Calculated properties

native molybdenum oxide, modeled as amorphous MoO3 with 4.1 OH groups per nm², compared with amorphous SiO2 with 4.1 OH groups per nm², initial uptake of tricarbonyl(trimethylenemethane)ruthenium after the inhibitor acetic acid (100 Pa; a layer with a one-molecule gap in each cell wherever it stays), precursor at 10 Pa
functional: transition-state theory on optB88-vdW//r2SCAN+rVV10 (no better than guessing on published processes)
remark: r2SCAN+rVV10 missed its lab check on sticking probabilities; first steps on ideal surfaces, not a film's selectivity; one patch of a glass that a learned potential made; the reference surface relaxed to a lower form; the slab has a lower form; this approach missed its lab check on selectivity; uptake on oxidised Mo is rough
log10 of the uptake rate on oxidised Mo over that on SiO2 at 150 °C: 2.5